First-principles data

optB88-vdW//rev-vdW-DF2 gives the surface reaction Ir(acac)(CO)(ads) → Ir(CO)(ads) + acac(ads) on Ir(100) (acac: acetylacetonate) (remark: this method puts whole depositions too far uphill) a reaction energy at infinite separation of the adsorbed species of -0.06 eV. ωB97M-V//r²SCAN+rVV10 gives SiH(NMe2)3 adsorbed on bare wurtzite ZnO(10-10) (coverage 0.75 per nm², reacted: split into SiC6H18N3 (on O and Zn) and H (on Zn), 1 Si-H bond opened) (remark: not checked against measurements; other products may be lower) a reactive adsorption energy relative to the gas-phase molecule (negative = exothermic) of -2.97 eV. r²SCAN on HSE06 geometries gives Ta_Hf-Si_Hf in HfO2 (hafnium oxide) in Pca21, orthorhombic (charge -2, spin 1/2, about C1 symmetry, nucleus: O with 2 Hf at 2.01 to 2.21 Å and 1 Ta at 2.09 Å, 2.09 Å from the atom with the most spin) (remark: the electron may be partly the host's own; in a test radical the isotropic part was over 25% off the all-electron value) a ¹⁷O A_iso of -0.66 MHz and an electron–nuclear dipolar coupling constant T for ¹⁷O (A∥ = A_iso + 2T) of -2.71 MHz. r²SCAN on HSE06 geometries gives N_C-Al_C in C (carbon) in Fd-3m, cubic (charge state +1, total spin 1/2, point group approx. Cs) (remark: probably depends on the cell's size) a net spin magnetization summed over all Al sites of 0.04 electrons, a net spin magnetization summed over all C sites of 0.96 electrons and a net spin magnetization summed over all N sites of 0.00 electrons. hybrid DFT (HSE06) predicts that V_Ga near the interface of SiO2 with the (1-100) face of GaN (1.5 Å from the interface 2 plane, in GaN, coordinated to 4 N) (remark: one site in one model; the defect moves or rebonds away from this site; this method missed its lab check) has an isotropic 69Ga hyperfine splitting constant of the atom bearing the most spin density, in the +2 charge state of 327.5 MHz. HSE06 on r²SCAN+rVV10 geometries predicts that wurtzite GaN co-doped with Ca (8.33% of cation sites) and Si (8.33% of cation sites) (film orientation (0001), 0% biaxial strain, single quasi-random Ga40Ca4Si4N48 supercell, lowest unconstrained path located for switching 48 formula units) has a calculated energy gap (at the transition state) of 2.92 eV. RPBE at r²SCAN's lattice predicts that a H_i center in sphalerite (zinc sulfide) (orthorhombic C_2v center, charge q = -1) has an average H–Zn bond length (2 bonds of the defect H, 64-site supercell, single k-point) of 1.810 Å. r²SCAN ΔSCF on r²SCAN+rVV10 geometries gives a Si atom (bonded to 3 C and N; Si-C 1.86 to 1.88 Å, Si-N 1.88 Å) of intact adsorbed SiMe3(NHSiMe3) on bare β-Si3N4 (0001) surface (coverage = 0.67/nm2) (remark: its lab check passed, but had no case like this; the surface is metastable, as it has a lower form; at best metastable, as a reacted form is lower) a Si 2p3/2 core-level binding energy (CLBE, from the surface's pre-adsorption vacuum level, aligned to one measured peak) of 106.91 eV, a Si 2p3/2 relative binding energy (substrate line set to zero) of 0.10 eV, a ΔBE_initial(Si 2p3/2) vs. substrate peak of -0.15 eV and a Si 2p3/2 final-state shift vs. the substrate line of 0.25 eV. optB86b-vdW on r²SCAN geometries predicts that Rh diffusing by the vacancy mechanism in ZrB2 (zirconium diboride) in P6/mmm, hexagonal (substitutional on the Zr site, paired with a Zr vacancy, chemical potentials limited by the elemental phases or spontaneous vacancy formation, competing compounds neglected) (remark: the same calculation in r2SCAN missed its lab check; may not be converged with the cell's size; diffusion in real samples may be far faster) has a Zr-rich activation energy for diffusion via equilibrium vacancies of 9.59 eV and a B-rich activation energy for diffusion via equilibrium vacancies of 6.43 eV. r²SCAN+rVV10 gives initially unpassivated, dimerized germanium (100) in the buckled p(2×2) structure, after adsorbing 1.6 iodine atoms per nm² (1.28 nm² supercell) a number of broken back bonds per cell of 0. HSE06 on r²SCAN geometries gives an O atom (bonded to 1 In, 2 Ga and 1 Zn; 3.33 Å from the defect) at an O vacancy with one H 4.2 Å away (charge -1; as H on metal; the missing O was bonded to 2 In, 1 Ga and 1 Zn; the metals nearest to the vacant site are In at 1.6 Å, In at 2.0 Å, Zn at 2.2 Å, Ga at 3.3 Å and Ga at 3.4 Å) in amorphous InGaZnO4 (remark: such values missed their lab check; a learned potential made the glass; metals trap two of the electrons, and in HSE06 such forms are almost never as stable as charge +1) a ¹⁷O quadrupolar coupling constant C_Q of 3.24 MHz. hybrid DFT (HSE06) gives an Os_Ga center in GaN (gallium nitride) (charge +2, spin 1/2, about Cs symmetry, nucleus: Ga with 4 N at 1.92 to 2.03 Å, 3.29 Å from the atom with the most spin, mean of 2 alike) a ⁶⁹Ga nuclear quadrupole coupling eQV_zz/h of 26.9 MHz, an asymmetry parameter η of 0.12, a N↑ − N↓ in the atom's Voronoi cell of 0.008 electrons, a spin-up minus spin-down s occupation in the atom's PAW sphere of 0.002 electrons, an integrated p spin density inside the atomic PAW sphere of 0.006 electrons and a d-projected spin magnetization within the atom's PAW sphere of 0.001 electrons. DD-r²SCAN predicts that S_N-O_N in AlN (aluminum nitride) (most favourable atomic arrangement for each defect charge) (remark: not checked against measurements) has a relaxation volume of the defect with charge 0 of 16.8 Å³, a formation energy sensitivity to equibiaxial tensile strain in the (001) plane for the defect with charge 0, ∂E_form/∂ε of -314 meV/%, a minimum ∂E_form/∂ε over orientations, uniaxial tension along [100] with lateral relaxation, charge state 0 of -169 meV/% and a dE_f/dε for uniaxial stress ∥ [100] (ε > 0 in tension, q = 0, max. over orientations) of -64 meV/%. hybrid DFT (HSE06) predicts that Mg_Al-Mg_Al in θ-alumina (charge +1, spin 3/2, on the Al site with 4 O at a mean 1.77 Å and the Al site with 6 O at a mean 1.93 Å, about C1 symmetry, nucleus: Al with 6 O at 1.88 to 1.93 Å, 1.88 Å from the atom with the most spin) (remark: the isotropic part lacks core polarization) has a principal ²⁷Al hyperfine coupling of smallest magnitude of -5.90 MHz, a ²⁷Al principal hyperfine constant A_ii (middle in magnitude) of -7.11 MHz and a principal ²⁷Al hyperfine coupling of largest magnitude of -7.39 MHz. LAK on r²SCAN geometries gives an O atom (bonded to 3 Ga; to 2 Ga and 1 Zn without the defect; 2.82 Å from the defect) at an O vacancy holding one H (charge +1; as H on metal; the missing O was bonded to 3 Ga and 1 Zn; nearest metals Ga at 1.7 Å, Ga at 2.1 Å, Ga at 2.3 Å, Zn at 2.8 Å and Ga at 3.5 Å) in gallium zinc oxide (amorphous, 5 Ga per 1 Zn) (remark: such values missed their lab check; a learned potential made the glass) a ¹⁷O quadrupolar coupling constant C_Q of 4.61 MHz. r²SCAN+rVV10 predicts that Sr/Nb co-substituted Pca2₁ ZrO2 (Sr on 6.25% of cation sites, Nb on 12.5% of cation sites) (σ = 0, single SQS configuration, Zr26Nb4Sr2O64) (remark: not checked against measurements) has a mean high-frequency relative permittivity of 5.15.